Computed values

We ran strained cells' levels (r2SCAN, without spin-orbit coupling) on Cu2HgTiTe4 (P-42m) (temperature: 900, bands: hse06, carriers: electrons, doping: 19) and found that its electrons' deformation potential is 1.6 eV.

When Ag2ZnSiTe4 (I-4) (temperature: 600, bands: hse06, carriers: electrons, doping: 19) is calculated with strained cells' levels (r2SCAN, without spin-orbit coupling), the electrons' deformation potential is 5.7 eV.

We ran strained cells' levels (r2SCAN, without spin-orbit coupling) on PbSnS2 (P21/m) (temperature: 600, bands: hse06, carriers: electrons, doping: 19) and found that its electrons' deformation potential is 2.3 eV.

We ran strained cells' levels (r2SCAN, without spin-orbit coupling) on CuAu2NbTeSe3 (Cm) (temperature: 600, bands: hse06, carriers: electrons, doping: 19) and found that its electrons' deformation potential is 2.1 eV.

When Na4Sn2Sb2IBr (R3m) (temperature: 600, bands: hse06, carriers: electrons, doping: 19) is calculated with strained cells' levels (r2SCAN, without spin-orbit coupling), the electrons' deformation potential is 1.8 eV.

We ran strained cells' levels (r2SCAN, without spin-orbit coupling) on Be2Sn2As3P (C2) and found that its electrons' deformation potential is 1.3 eV.

When Ag2CdSiTe3S (Cm) is calculated with strained cells' levels (r2SCAN, without spin-orbit coupling), the electrons' deformation potential is 6.1 eV.

When NaLi2BaYCd2Sb4 (P21/m) (temperature: 600, bands: hse06, carriers: electrons, doping: 19) is calculated with strained cells' levels (r2SCAN, without spin-orbit coupling), the electrons' deformation potential is 1.1 eV.

We ran strained cells' levels (r2SCAN, without spin-orbit coupling) on Ba4PtP2 (I-42d) (temperature: 600, bands: hse06, carriers: electrons, doping: 19) and found that its electrons' deformation potential is 2.3 eV.

We ran strained cells' levels (r2SCAN, without spin-orbit coupling) on TlBiS4 (Pcca) (temperature: 900, bands: hse06, carriers: electrons, doping: 19) and found that its electrons' deformation potential is 3.2 eV.

We ran strained cells' levels (r2SCAN, without spin-orbit coupling) on TlCuHfTe3 (P21/m) (temperature: 600, bands: hse06, carriers: electrons, doping: 19) and found that its electrons' deformation potential is 0.8 eV.

When alpha-germanium telluride (R3m) (temperature: 600, bands: hse06, carriers: electrons, doping: 19) is calculated with strained cells' levels (r2SCAN, without spin-orbit coupling), the electrons' deformation potential is 2.7 eV.

When SrLa2C6 (P21/c) (temperature: 900, bands: hse06, carriers: electrons, doping: 19) is calculated with strained cells' levels (r2SCAN, without spin-orbit coupling), the electrons' deformation potential is 2.9 eV.

When Se8S (P2/c) (temperature: 600, bands: hse06, carriers: electrons, doping: 19) is calculated with strained cells' levels (r2SCAN, without spin-orbit coupling), the electrons' deformation potential is 1.1 eV.

We ran strained cells' levels (r2SCAN, without spin-orbit coupling) on Ag2PdO3 (C2/m) and found that its electrons' deformation potential is 2.4 eV.

We ran strained cells' levels (r2SCAN, without spin-orbit coupling) on SnGeS2 (P21/c) (temperature: 600, bands: hse06, carriers: electrons, doping: 19) and found that its electrons' deformation potential is 4.3 eV.